Compound, Space group, System, Theory, Computed band gap [eV]
trigonal Pt₃Au₂Cu, P3̄m1, -, DFT-r2SCAN, 0.00
tetragonal CuInGeS₄, I4̄, +2% biaxial strain in the (100) plane, DFT (LDA), 1.00
MoSi2-type Ti2Pd, I4/mmm, "+1.5% biaxial strain in the (110) plane, other dimensions held", DFT-r2SCAN, 0.00
orthorhombic MgZr₃N, Pmmm, -3.6% uniaxial strain along [100], r2SCAN+rVV10, 0.00
orthorhombic MgSiPAs, I2₁2₁2₁, -, BEEF-vdW, 1.48
rhombohedral KNa₂Au₃P₂, R3̄m, +4.5% shear strain between [1-100] and [0001], AM05, 0.42
rhombohedral ScNaSSe, R3m, -, DFT-HSE06, 2.60
tetragonal Hf₄ZnP, I422, -, DFT-HSE06, 0.00
GaAl5, P-3m1, -, DFT-HSE06, 0.00
trigonal InGa₂N₃, P3m1, +1.2% biaxial strain in the (0001) plane, DFT-HSE06, 1.54
hexagonal YHfB₄, P6/mmm, 1 + 1 superlattice, WC, 0.00
rhombohedral NaNbO₂, R3m, -, DFT-PBEsol, 1.40
rhombohedral ordered Ge₀.₁Sn₀.₉, R3m, -1.5% biaxial strain in the (0001) plane, SCAN, 0.00
monoclinic KTlCu₂Br₂Cl₂, C2, -, DD-RSH-CAM, 5.51
Mg2SiGeAs4, I-4, -, DD-RSH-CAM, 1.94
tetragonal RbKPo, I4̄m2, -, DFT-HSE06, 2.24